## Zn3SeS2 in Cc, Li on Zn's site, site 4a at 0.02 0.24 0.5
DD-RSH-CAM results
remark: further charges may be stable
(+/-) defect level above the top of the valence band: 0.29 eV
(+/-) defect level below the bottom of the conduction band: 3.36 eV